First-principles data

Compound	Symmetry	Functional	Result
Mg(NO₃)₂ (magnesium dinitrate)	No. 205	r2SCAN	stiffness coefficient c11 51.1 GPa; stiffness coefficient c12 38.2 GPa; stiffness coefficient c44 21.2 GPa
Al₂WO₆	No. 136	r2SCAN	average net Bader charge per Al atom 2.60 e; average net Bader charge per W atom 3.22 e; average net Bader charge per O atom -1.40 e